{"formula": "Cl substituting for Ti at the coincidence interface of C54 TiSi2(001) with bcc Ta(110)", "case": "most stable site, one solute atom per 1.18 nm², matched at 6:15 surface cells, rotated by 10.7°, Ta strained by 1.6% and 0.2%, with a the shortest axis and c the longest", "xc": "r2SCAN", "remark": "an idealized interface, with no sites tried inside the Ta", "distance between the chlorine solute and its closest tantalum neighbor [Å]": 2.42, "distance between the chlorine solute and its closest silicon neighbor [Å]": 2.92, "distance between the chlorine solute and its closest titanium neighbor [Å]": 3.17, "Bader partial charge of the Cl impurity atom [e]": -0.81, "Voronoi volume of the Cl solute [Å^3]": 17.9}
{"formula": "Cl substituting for Mo at the coincidence interface of tetragonal MoSi2(110) with bcc Ta(110)", "case": "energetically most stable site, one solute per 1.06 nm², matched 3:7 in surface cells, 24.7° rotated, Ta at 1.4% and -3.1% strain", "xc": "r2SCAN", "remark": "an idealized interface, with no sites tried inside the Ta; a lower, rearranged form isn't counted", "distance between the chlorine solute and its closest tantalum neighbor [Å]": 2.30, "distance between the chlorine solute and its closest silicon neighbor [Å]": 2.70, "Bader partial charge of the Cl impurity atom [e]": -0.86, "Voronoi volume of the Cl solute [Å^3]": 15.1}